First-principles data

| formula | space group | case | method | remark | result |
|---|---|---|---|---|---|
| hexagonal Ni<sub>6</sub>In<sub>2</sub>BiSb | #187 | neutral vacancy on the Ni sublattice (next to 2 In, 6 Ni and 3 Sb), supercell size: 30 atoms | r2SCAN | - | average nearest-neighbor outward relaxation at the defect site -0.066 Å; largest host-atom relaxation distance 0.179 Å |
| In5GaP3As3 | Pm | neutral Ga-on-P antisite (site 2 of 3), 24-atom cell | r2SCAN | - | average nearest-neighbor outward relaxation at the defect site 0.054 Å; largest host-atom relaxation distance 0.076 Å |
| monoclinic H<sub>4</sub>MnO<sub>2</sub>Br<sub>2</sub> | #12 | neutral vacancy on the H sublattice, supercell size: 36 atoms | PBEsol | not the ground state | average nearest-neighbor outward relaxation at the defect site 0.148 Å; largest host-atom relaxation distance 0.375 Å |
| SnGe4 | Cm | neutral Ge vacancy (site 3 of 8), 30-atom cell | r2SCAN | doubtful: a label or description may not fit the structure that was computed | average nearest-neighbor outward relaxation at the defect site -0.593 Å |
| monoclinic MgPb<sub>2</sub>SnTe<sub>4</sub> | #10 | neutral vacancy on the Mg sublattice, supercell size: 32 atoms | r2SCAN | - | average nearest-neighbor outward relaxation at the defect site 0.110 Å; largest host-atom relaxation distance 0.140 Å |
| HfTaNbN3 | P3m1 | neutral Hf vacancy (site 1 of 2), 48-atom cell | r2SCAN | - | average nearest-neighbor outward relaxation at the defect site 0.044 Å; largest host-atom relaxation distance 0.071 Å |
| LiInW2O8 | C2/c | neutral O vacancy (site 2 of 4), 48-atom cell | HSE06 | doubtful: the result may have an error that comes from the set-up or the analysis | average nearest-neighbor outward relaxation at the defect site 0.128 Å |
| monoclinic ordered SnS<sub>0.75</sub>Se<sub>0.75</sub>Te<sub>0.5</sub> | #6 | neutral Sn on the Te site (site 2 of 2), supercell size: 24 atoms | r²SCAN+D3(BJ) | - | average nearest-neighbor outward relaxation at the defect site -0.095 Å; largest host-atom relaxation distance 1.092 Å |
| rhombohedral K<sub>3</sub>Ir<sub>2</sub>O<sub>6</sub> | #148 | neutral vacancy on the Ir sublattice (site 2 of 3), supercell size: 44 atoms | r2SCAN | - | average nearest-neighbor outward relaxation at the defect site 0.335 Å; largest host-atom relaxation distance 0.361 Å |
| tetragonal Hf<sub>2</sub>Ti<sub>2</sub>CN<sub>3</sub> | #123 | neutral vacancy on the N sublattice (next to 4 Hf and 2 Ti), supercell size: 32 atoms | r2SCAN | - | average nearest-neighbor outward relaxation at the defect site 0.058 Å; largest host-atom relaxation distance 0.086 Å |
| WMoC | P-3m1 | neutral W vacancy, 24-atom cell | r2SCAN | - | average nearest-neighbor outward relaxation at the defect site -0.056 Å; largest host-atom relaxation distance 0.075 Å |
| tetragonal ordered Hf<sub>0.5</sub>Zr<sub>0.5</sub>NbSn | #107 | neutral Nb on the Sn site (next to 1 Hf, 4 Nb and 4 Zr), supercell size: 30 atoms | r2SCAN | - | average nearest-neighbor outward relaxation at the defect site -0.057 Å; largest host-atom relaxation distance 0.208 Å |
| Zr4CuP | P4/mcc | neutral P-on-Cu antisite, 24-atom cell | r2SCAN | - | average nearest-neighbor outward relaxation at the defect site -0.014 Å; largest host-atom relaxation distance 0.039 Å |
| rhombohedral Bi<sub>2</sub>Sb<sub>2</sub>Te<sub>3</sub> | #166 | neutral Te on the Sb site, supercell size: 28 atoms | r2SCAN | - | average nearest-neighbor outward relaxation at the defect site 0.048 Å; largest host-atom relaxation distance 0.117 Å |
| cubic ScZr<sub>3</sub>N | #221 | neutral vacancy on the Sc sublattice, supercell size: 35 atoms | r2SCAN | - | average nearest-neighbor outward relaxation at the defect site 0.011 Å; largest host-atom relaxation distance 0.048 Å |
| TaNb7As2P6 | Cm | neutral As vacancy (next to 6 Nb), 32-atom cell | r2SCAN | - | average nearest-neighbor outward relaxation at the defect site -0.010 Å; largest host-atom relaxation distance 0.056 Å |
| La2CuSi | R3m | neutral Si vacancy, 32-atom cell | r2SCAN | - | average nearest-neighbor outward relaxation at the defect site 0.158 Å; largest host-atom relaxation distance 0.287 Å |
| orthorhombic Hf<sub>2</sub>TiVO<sub>8</sub> | #47 | neutral Ti on the Hf site (site 2 of 2), supercell size: 36 atoms | r2SCAN | - | average nearest-neighbor outward relaxation at the defect site -0.081 Å; largest host-atom relaxation distance 0.105 Å |
| orthorhombic ordered ZnS<sub>0.125</sub>Se<sub>0.125</sub>Te<sub>0.75</sub> | #25 | neutral vacancy on the Te sublattice (site 2 of 3), supercell size: 32 atoms | r2SCAN | - | average nearest-neighbor outward relaxation at the defect site -0.099 Å; largest host-atom relaxation distance 0.880 Å |
| CrPd14Te | P4/mmm | neutral Pd vacancy (site 5 of 5), 32-atom cell | PBEsol | - | average nearest-neighbor outward relaxation at the defect site -0.049 Å; largest host-atom relaxation distance 0.104 Å |
| Zr3Pd4Sb4 | I-42m | neutral Zr vacancy (site 1 of 2), 33-atom cell | r2SCAN | - | average nearest-neighbor outward relaxation at the defect site -0.049 Å; largest host-atom relaxation distance 0.099 Å |
| orthorhombic SrCaMgPAs | #36 | neutral vacancy on the Sr sublattice, supercell size: 60 atoms | r2SCAN | - | average nearest-neighbor outward relaxation at the defect site -0.004 Å; largest host-atom relaxation distance 0.361 Å |
| orthorhombic Ba<sub>2</sub>Au<sub>3</sub>Cu | #69 | neutral vacancy on the Cu sublattice, supercell size: 36 atoms | r2SCAN | - | average nearest-neighbor outward relaxation at the defect site 0.062 Å; largest host-atom relaxation distance 0.086 Å |
| Ti3Mo2Al2C3 | R3m | neutral Al vacancy (next to 6 Al and 6 Ti), 40-atom cell | r2SCAN | - | average nearest-neighbor outward relaxation at the defect site -0.005 Å; largest host-atom relaxation distance 0.046 Å |